First-principles data

| compound | symmetry | method | mean C–neighbor distance (6 nearest neighbors) [angstrom] |
|---|---|---|---|
| C$_{3}$Nb$_{2}$Ta$_{4}$ | Cm | PBEsol | 2.173 |
| Ta2Nb2CN3 | Cmm2 | PBE | 2.238 |